Computed values

compound  symmetry  functional  remark  highest zone-center phonon [cm⁻¹]
Mg2Sc2Pd  I4/mmm  PBEsol  without LO-TO splitting  262
Ti3Mo2Al  P4/mmm  PBEsol  without LO-TO splitting  317
FrPbSb  C2/m  PET-MAD-S 1.6 (machine-learned potential)  without LO-TO splitting  127
LaAg2Zn2  I4/mmm  PBEsol  without LO-TO splitting  203
LaSbO4  C2/c  PBEsol  without LO-TO splitting  691
SrSc4Zn5  P4/mmm  PET-OMat-S (machine-learned potential)  without LO-TO splitting  207
VPd2Cu  P4/mmm  PBEsol  without LO-TO splitting  266
MgSc4Ag5  P4/mmm  PET-OMat-S (machine-learned potential)  without LO-TO splitting  212
MgAuZn2  I-4m2  PBEsol  without LO-TO splitting  265
ordered Cs0.2K0.8H  C2/m  PET-OMAD-S+D3(BJ) (machine-learned potential)  without LO-TO splitting  803
La3Pt2CuIn3  P-62m  PBEsol  without LO-TO splitting  171
CaLa5  P4/mmm  PBEsol  without LO-TO splitting  134
YFeGe2  R-3m  MACE-MPA-0 (machine-learned potential)  not the ground state; without LO-TO splitting  222
Pt7Sn3  C2/m  PBEsol  without LO-TO splitting  181
Y5PtAu4  P4/mmm  MACE-MPA-0 (machine-learned potential)  without LO-TO splitting  154
Ru2RhCo3  P3m1  MACE-MPA-0 (machine-learned potential)  without LO-TO splitting  261